Calculated properties

Al(CH3)3 adsorbed on Al-terminated θ-CuAl2(001) precovered with 3.8 (Cp) per nm², periodic surface cell of 1.83 square nanometres
functional: r2SCAN+rVV10//rev-vdW-DF2
remark: the same calculation in rev-vdW-DF2 missed its lab check on clean surfaces; the surface itself rearranges; the search may have missed a lower arrangement of the layer
chemisorption or physisorption energy (negative if bound): -0.93 eV

C (Fd-3m), O_C-B_C associate, charge 0, spin 1/2, about Cs symmetry, nucleus: C with 4 C at 1.53 to 1.54 Å, 3.71 Å from the atom with the most spin, mean of 2 alike
functional: PBEsol on HSE06 geometries
A_iso(¹³C): 12.1 MHz
b(¹³C) (where A∥ = a + 2b): 1.39 MHz
net spin within the atom's Voronoi cell: 0.011 electrons

a-SiO_x with x = 1.75 (simulation cell: Si40O70), one HF molecule, at the minimum-energy site of one simulation cell, centre 2.74 Å from the closest atom of the guest-free glass, closest contact H···O = 1.77 Å
functional: r2SCAN on r2SCAN+rVV10 geometries
remark: not checked against measurements; the glass is a bond-switching model
incorporation energy relative to the isolated gas species (negative if bound): -0.35 eV

TiAl3 (I4/mmm), S migration by the interstitial mechanism
functional: PBEsol on rescaled r2SCAN geometries
remark: not checked against measurements
activation barrier for 3D migration neglecting zero-point vibrational energy: 1.18 eV
3D diffusion barrier with r2SCAN zero-point correction: 1.15 eV